Task: estimate the r2SCAN result for triclinic YNb₂O₃ [P-1, triclinic].
Answer: formation energy -2.71 eV/atom